With DFT-LDA, we obtain for Cr4 W1 (I4/m) a density of states within about 0.4 eV of the Fermi level of 0.821 states/eV per atom.